First-principles data

## Ba3Ca2Si2N6 [C2/c], holes
HSE06 + SOC results
peak relaxation-time-normalized power factor at 300 K: 7.2 ×10¹⁰ W/(m K² s)
peak relaxation-time-normalized power factor at 600 K: 14 ×10¹⁰ W/(m K² s)
peak relaxation-time-normalized power factor at 900 K: 16 ×10¹⁰ W/(m K² s)

## AsTeSe3 [P21/m], hole transport
HSE06 + SOC results
peak relaxation-time-normalized power factor at 600 K: 0.20 ×10¹⁰ W/(m K² s)
peak relaxation-time-normalized power factor at 900 K: 0.29 ×10¹⁰ W/(m K² s)

## ScGaF6 [Fm-3m], electron transport
HSE06 + SOC results
peak relaxation-time-normalized power factor at 600 K: 17 ×10¹⁰ W/(m K² s)
peak relaxation-time-normalized power factor at 900 K: 20 ×10¹⁰ W/(m K² s)

## tsumoite (BiTe), electron transport
HSE06 + SOC results
peak relaxation-time-normalized power factor at 300 K: 7.8 ×10¹⁰ W/(m K² s)
peak relaxation-time-normalized power factor at 600 K: 19 ×10¹⁰ W/(m K² s)

## SrY2Si2S8 [Cc], hole transport
r²SCAN + SOC results
remark: The holes are so heavy that they may hop rather than move in bands, which the calculation assumes
peak relaxation-time-normalized power factor at 300 K: 5.5 ×10¹⁰ W/(m K² s)
peak relaxation-time-normalized power factor at 600 K: 6.0 ×10¹⁰ W/(m K² s)
peak relaxation-time-normalized power factor at 900 K: 7.3 ×10¹⁰ W/(m K² s)

## SrAl12O19 [P63/mmc], holes
r²SCAN + SOC results
peak relaxation-time-normalized power factor at 300 K: 4.4 ×10¹⁰ W/(m K² s)
peak relaxation-time-normalized power factor at 600 K: 5.9 ×10¹⁰ W/(m K² s)
peak relaxation-time-normalized power factor at 900 K: 6.5 ×10¹⁰ W/(m K² s)

## KAuSe2 [P4/mbm], hole transport
HSE06 + SOC results
peak relaxation-time-normalized power factor at 300 K: 9.6 ×10¹⁰ W/(m K² s)
peak relaxation-time-normalized power factor at 600 K: 33 ×10¹⁰ W/(m K² s)
peak relaxation-time-normalized power factor at 900 K: 53 ×10¹⁰ W/(m K² s)

## Bi3InSe6 [R3m], electrons
HSE06 + SOC results
peak relaxation-time-normalized power factor at 300 K: 1.9 ×10¹⁰ W/(m K² s)
peak relaxation-time-normalized power factor at 600 K: 4.5 ×10¹⁰ W/(m K² s)
peak relaxation-time-normalized power factor at 900 K: 10 ×10¹⁰ W/(m K² s)